Calculated properties

1. c-Si, Pt_Si–Te_Si complex, net spin moment: 1 μB for charge +1, 0 μB for charge 0: r2SCAN meta-GGA (remark: the spin is unsure; such energies were too low in their lab check) vertical optical emission energy, conduction band to defect, charge +1 before capture 0.20 eV, vertical defect-to-conduction-band transition energy, initial charge 0 0.49 eV, vertical photoluminescence energy for hole capture at charge 0 0.29 eV, vertical photoionisation energy for hole release from charge state +1 0.57 eV
2. m-ZrO2, point defect Se_O, 3-fold Zr-coordinated O site, mean distance 2.09 Å, total magnetic moment 1 μB for q = +1 and 0 μB for q = 0: HISS (remark: it has rearranged away from the named sites; one charge is never the lowest (negative U); such values missed their lab check) vertical optical emission energy, conduction band to defect, charge +1 before capture 2.29 eV, vertical defect-to-conduction-band transition energy, initial charge 0 4.72 eV
3. 4H-SiC, Cl_C–H_i complex, C_k site, net magnetic moment 0 μB when the charge is +2 and 1 μB when it is +1: HISS (remark: such values missed their lab check) vertical optical emission energy, conduction band to defect, charge +2 before capture 0.55 eV, vertical defect-to-conduction-band transition energy, initial charge +1 1.85 eV, vertical photoluminescence energy for hole capture at charge +1 1.83 eV, vertical photoionisation energy for hole release from charge state +2 3.13 eV
4. monoclinic HfO2 (space group P2_1/c, #14), Ti_Hf–H_i complex, net spin moment: 0 μB for charge -1, 1 μB for charge -2, metastable defect configuration for charge -2: HSE06 hybrid DFT (remark: one charge is never the lowest (negative U); the pair isn't bound at some charges; the host also self-traps holes; such energies were too low in their lab check) vertical photoluminescence energy for hole capture at charge -2 3.19 eV, vertical photoionisation energy for hole release from charge state -1 5.59 eV
5. α-Al2O3 (space group R-3c, #167), point defect Tc_Al, net spin moment: 2 μB for charge +2, 3 μB for charge +1: r2SCAN meta-GGA (remark: such energies were too low in their lab check) vertical optical emission energy, conduction band to defect, charge +2 before capture 5.59 eV, vertical photoionisation energy for hole release from charge state +2 1.56 eV
6. β-Ga2O3 (space group C2/m, #12), vanadium on the gallium site, 4-fold O-coordinated Ga site, mean distance 1.84 Å, total magnetic moment 0 μB for q = +2 and 1 μB for q = +1, metastable configuration for q = +1: HSE06 hybrid DFT (remark: such energies were too low in their lab check) vertical optical emission energy, conduction band to defect, charge +2 before capture 0.95 eV, vertical defect-to-conduction-band transition energy, initial charge +1 3.56 eV